DFT results

When IrNiGeSi (Pm) is calculated with DFT-PBEsol, the density of states within about 0.2 eV of the Fermi energy is 0.267 states/eV per atom.

We ran rev-vdW-DF2 on BiAlSb2Te6 (R3m) (+0.8% biaxial strain in the (0001) plane) and found that its density of states within about 0.2 eV of the Fermi energy is 0.051 states/eV per atom, its E_strain is 0.812 meV/atom and its average in-plane stress (σ_xx + σ_yy)/2 (tensile > 0) is 0.510 GPa.

We ran MS2 on MoZrC2 (P4/mmm) (ε_biax = +1.5% in the (001) plane) and found that its density of states within about 0.2 eV of the Fermi energy is 0.432 states/eV per atom and its avg. Fermi velocity v_F is 6.235 10⁵ m/s.

We ran DFT-PBE on VHf2 (P-3m1) (ε_biax = +1% in the (0001) plane) and found that its density of states within about 0.2 eV of the Fermi energy is 1.031 states/eV per atom, its E_strain is 2.127 meV/atom and its average in-plane stress (σ_xx + σ_yy)/2 (tensile > 0) is 1.858 GPa.

When Ca2HfRuO6 (I4/m) (on the lattice of Sr2HfRuO6) is calculated with DFT-PBEsol, the density of states within about 0.2 eV of the Fermi energy is 0.298 states/eV per atom, the spin polarization near E_F is -98.16 % and the largest on-site spin moment is 1.398 μB.

We ran DFT-PBEsol on AlB2-type tantalum diboride (P6/mmm) and found that its density of states within about 0.2 eV of the Fermi energy is 0.336 states/eV per atom and its avg. Fermi velocity v_F is 8.793 10⁵ m/s.

We ran DFT-PBE on Nb4ZrC2N3 (R3m) and found that its density of states within about 0.2 eV of the Fermi energy is 0.416 states/eV per atom.

We ran DFT-PBE on MoPt2-type Ni2V (ε_biax = -1.5% in the (010) plane) and found that its density of states within about 0.2 eV of the Fermi energy is 0.822 states/eV per atom and its avg. Fermi velocity v_F is 3.696 10⁵ m/s.

We ran DFT-PBE on TiNb2N3 (P-3m1) (remark: doubtful: the k-mesh, or the interpolation on it, may be too coarse) and found that its density of states within about 0.2 eV of the Fermi energy is 0.467 states/eV per atom.

We ran rSCAN on WCsN2F (P4/mmm) and found that its density of states within about 0.2 eV of the Fermi energy is 0.386 states/eV per atom.

We ran DFT-PBEsol on zinc-blende gallium bismuthide (uniaxial ε_[110] = +1%, ε_⊥ = 0) and found that its density of states within about 0.2 eV of the Fermi energy is 0.101 states/eV per atom, its E_strain is 0.595 meV/atom and its uniaxial stress σ (positive in tension) is 0.713 GPa.

Experimentally, Ti (P63/mmc) has a shear modulus of 42 GPa (α (hcp), polycrystal, 298 K), a Young's modulus of 110 GPa (approximate), a C11 of 160 GPa (single crystal) and a C12 of 92 GPa (α, hexagonal close-packed, single crystal, 298 K, adiabatic). We ran DFT-PBE on hcp titanium and found that its density of states within about 0.2 eV of the Fermi energy is 1.106 states/eV per atom, its avg. Fermi velocity v_F is 2.684 10⁵ m/s, its G_Hill is 44.94 GPa, its Young's modulus (Voigt–Reuss–Hill average) is 119.0 GPa, its second-order elastic constant C11 is 172.6 GPa and its second-order elastic constant C12 is 87.10 GPa.

When hcp cadmium metal is calculated with WC, the density of states within about 0.2 eV of the Fermi energy is 0.215 states/eV per atom, the avg. Fermi velocity v_F is 13.98 10⁵ m/s, the direction-averaged Drude plasma frequency is 8.036 eV, the ħω_p,ab is 7.698 eV, the intraband plasma frequency ω_p (E ∥ c) is 8.672 eV and the mean ρ_0 × λ over crystal directions is 12.00 10⁻¹⁶ Ω m².

When a sheet of FeBr2 (on the lattice of CuBr2) is calculated with DFT-PBE (remark: doubtful), the density of states within about 0.2 eV of the Fermi energy is 0.911 states/eV per atom.

When BiYNa (I4/mmm) (ε_biax = -1.5% in the (001) plane) is calculated with DFT-PBE, the density of states within about 0.2 eV of the Fermi energy is 0.461 states/eV per atom, the E_strain is 4.741 meV/atom and the average in-plane stress (σ_xx + σ_yy)/2 (tensile > 0) is -1.677 GPa.

We ran DFT-PBEsol on a sheet of MnFeSSe (remark: doubtful) and found that its density of states within about 0.2 eV of the Fermi energy is 0.521 states/eV per atom, its spin polarization near E_F is -19.00 % and its largest on-site spin moment is 2.336 μB.

We ran DFT-PBEsol on Ru2BaP2 (I4/mmm) and found that its density of states within about 0.2 eV of the Fermi energy is 0.320 states/eV per atom, its direction-averaged Drude plasma frequency is 3.373 eV, its ħω_p,ab is 3.591 eV, its intraband plasma frequency ω_p (E ∥ c) is 2.890 eV, its mean ρ_0 × λ over crystal directions is 22.97 10⁻¹⁶ Ω m² and its resistivity–mean free path product in the basal plane is 20.99 10⁻¹⁶ Ω m².

When KGeAsI2 (P-6m2) (external pressure of 1.5 GPa) is calculated with DFT-r2SCAN, the density of states within about 0.2 eV of the Fermi energy is 1.096 states/eV per atom.

When a 2D form of WPI (strained -3% along both in-plane axes) is calculated with DFT (LDA), the density of states within about 0.2 eV of the Fermi energy is 0.730 states/eV per atom, the E_strain is 24.28 meV/atom and the average in-plane stress (tensile positive) is -3.786 N/m.

When NbHf2TaGe4 (Pmmm) (ε_biax = +1.2% in the (001) plane) is calculated with DFT-PBEsol, the density of states within about 0.2 eV of the Fermi energy is 0.488 states/eV per atom, the E_strain is 2.371 meV/atom and the average in-plane stress (σ_xx + σ_yy)/2 (tensile > 0) is 2.087 GPa.

When Nb4TaC5 (R-3m) is calculated with DFT-r2SCAN, the density of states within about 0.2 eV of the Fermi energy is 0.371 states/eV per atom.

We ran DFT (LDA) on MoReSe4 (P-6m2) and found that its density of states within about 0.2 eV of the Fermi energy is 0.548 states/eV per atom.

When HfN (F-43m) is calculated with DFT-r2SCAN, the density of states within about 0.2 eV of the Fermi energy is 0.302 states/eV per atom and the avg. Fermi velocity v_F is 7.783 10⁵ m/s.

We ran DFT-PBEsol on Ti4CN3 (C2/m) (ε_biax = +2.25% in the (001) plane) and found that its density of states within about 0.2 eV of the Fermi energy is 0.368 states/eV per atom, its E_strain is 17.82 meV/atom and its average in-plane stress (σ_xx + σ_yy)/2 (tensile > 0) is 13.06 GPa.

When AlMoNbTi (F-43m) is calculated with LDA (VWN) (remark: doubtful), the density of states within about 0.2 eV of the Fermi energy is 0.401 states/eV per atom and the avg. Fermi velocity v_F is 2.111 10⁵ m/s.

When Al2CuAg (Pmm2) ([001] axis strained uniaxially by +1.5%) is calculated with PBE+D4, the density of states within about 0.2 eV of the Fermi energy is 0.246 states/eV per atom, the avg. Fermi velocity v_F is 8.323 10⁵ m/s, the E_strain is 0.821 meV/atom and the uniaxial stress σ (positive in tension) is 1.286 GPa.

When V2NbSi6 (C222) (external pressure of 2 GPa) is calculated with DFT (LDA), the density of states within about 0.2 eV of the Fermi energy is 0.489 states/eV per atom.

We ran optB88-vdW on Fe2LaCaO6 (Fm-3m) and found that its density of states within about 0.2 eV of the Fermi energy is 0.366 states/eV per atom, its spin polarization near E_F is -56.00 % and its largest on-site spin moment is 2.628 μB.

When CSi9 (Cm) ([001] axis strained uniaxially by -1.2%) is calculated with DFT-PBE, the density of states within about 0.2 eV of the Fermi energy is 0.039 states/eV per atom, the E_strain is 1.689 meV/atom and the uniaxial stress σ (positive in tension) is -2.478 GPa.

We ran DFT-PBE on a 2D form of W2SnS5Se and found that its density of states within about 0.2 eV of the Fermi energy is 0.230 states/eV per atom.

We ran r2SCAN+SOC on ZrHfN (Cmmm) and found that its density of states within about 0.2 eV of the Fermi energy is 0.412 states/eV per atom.

When Ni2CoMn (C2/m) is calculated with DFT (LDA), the density of states within about 0.2 eV of the Fermi energy is 1.595 states/eV per atom, the avg. Fermi velocity v_F is 2.111 10⁵ m/s, the spin polarization near E_F is -17.33 % and the largest on-site spin moment is 0.592 μB.